DFT results

Calculations on the (111) surface plane of BaMgCoF₆ (barium magnesium cobalt fluoride) in C2/c, monoclinic (F-terminated, with F and Co beneath, from the bulk band edges) with r2SCAN+U yield an ionisation energy of 6.18 eV. Calculations on the (110) surface of In3AlSb4 in P-43m (ending in InAlSb2 over In2Sb2, from the bulk band edges) with hybrid DFT (HSE06) yield an ionisation energy of 4.98 eV.